Simulation summary

Ga1 P1, P monovacancy paired with Mg at the Ga position, charge -1, spin 1/2, about Cs symmetry by r2SCAN on HSE06 geometries => total net spin on gallium atoms 0.61 electrons, total net spin on magnesium atoms 0.04 electrons, total net spin on phosphorus atoms 0.35 electrons
Hf1 O4 Zr1 (Pc, monoclinic), O monovacancy paired with Ga at the Hf position, polar orthorhombic phase, Hf and Zr in alternate (001) planes, charge +2, spin 1/2, on the O site with 2 Hf and 1 Zr at a mean 2.11 Å, about C1 symmetry by HSE06 => total net spin on gallium atoms -0.01 electrons, total net spin on hafnium atoms -0.01 electrons, total net spin on oxygen atoms 1.03 electrons, total net spin on zirconium atoms -0.02 electrons
monoclinic Ga<sub>2</sub>O<sub>3</sub>, Ga interstitial paired with N at the O position, charge +1, spin 1/2, on the O site with 3 Ga at a mean 1.87 Å, about Cs symmetry by DD-PBE0 on HSE06 geometries (remark: this charge is never the stable one) => total net spin on gallium atoms 0.51 electrons, total net spin on nitrogen atoms 0.00 electrons, total net spin on oxygen atoms 0.49 electrons
alpha-quartz SiO2 (P3221), Ga on Si's site next to interstitial Li, charge -1, spin 1/2, about C1 symmetry by DD-PBE0 on HSE06 geometries (remark: this charge is never the stable one) => total net spin on gallium atoms 0.50 electrons, total net spin on lithium atoms 0.00 electrons, total net spin on oxygen atoms 0.47 electrons, total net spin on silicon atoms 0.03 electrons
Ga1 N1, Ga monovacancy paired with Sc at the Ga position, charge -1, spin 1, about Cs symmetry by PBEsol on HSE06 geometries => total net spin on gallium atoms 0.01 electrons, total net spin on nitrogen atoms 1.98 electrons, total net spin on scandium atoms 0.01 electrons
Ga1 In1 O4 Zn1 (P2/m, monoclinic), Tc at the Ga position, Ga and Zn ordered in rows, charge 0, spin 2, about Cs symmetry by DD-PBE0 on HSE06 geometries => total net spin on gallium atoms 0.03 electrons, total net spin on indium atoms 0.01 electrons, total net spin on oxygen atoms 0.68 electrons, total net spin on technetium atoms 3.22 electrons, total net spin on zinc atoms 0.05 electrons
rutile SnO2 (P42/mnm), Ga on Sn's site next to Ta on Sn's site, charge +1, spin 1/2, about Cs symmetry by PBEsol on HSE06 geometries => total net spin on gallium atoms -0.01 electrons, total net spin on oxygen atoms 1.03 electrons, total net spin on tin atoms -0.03 electrons, total net spin on tantalum atoms 0.00 electrons